Simulation summary

Q: What does DFT (PBE) give for AgS$_3$ [No. 229]?
A: The calculated density is 4.823 g/cm3, the average nearest-neighbor distance ⟨d$_{NN}$⟩ is 2.599 Å, the cell length a is 5.199 Å and the average of the 6 shortest interatomic distances from the S site is 2.599 Å.

Q: What does hybrid DFT (HSE06) give for As$_2$GaIn [No. 39]?
A: The calculated band gap is 0.79 eV.
As measured, Ga0.5In0.5As (alloy, F-43m) has a band gap of 0.72 eV (polycrystal, 300 K, direct, n = 5e16 to 2.5e18 cm-3, photoconductivity).

Q: What does SevenNet-l3i5 (machine-learned potential) give for GaInO$_6$Sc$_2$ [No. 146]?
A: The bulk modulus K is 172 GPa.

Task: estimate the PET-OMat-S (machine-learned potential) result for YScSb4 [Amm2] (-2.4% biaxial strain in the (100) plane).
Answer: cell volume per atom 25.7 Å³ per atom

Task: estimate the DFT (PBE) result for AlGa$_4$P$_5$ [No. 44] ((001) plane strained biaxially by -1.2%).
Answer: hole effective mass (harmonic mean over directions) 0.233 mₑ, strain-induced change in total energy 2.684 meV atom⁻¹ and half-trace of the in-plane stress tensor (compression negative) -1.647 GPa

Q: What does PBE+D3(BJ) give for In$_2$SSe [No. 8] (Cm configuration, 67% heteroatomic pairs)?
A: The cell volume per atom is 27.8 Å³ per atom.

Task: estimate the HSE06@PBE result for Li$_2$Na$_2$OSe [No. 160].
Answer: calculated E$_g$^dir 2.587 eV

Q: What does DFT (PBE) give for PbSb2O6-type strontium metaantimonate (remark: without LO-TO splitting)?
A: The highest optical phonon frequency at Γ is 629 cm-1.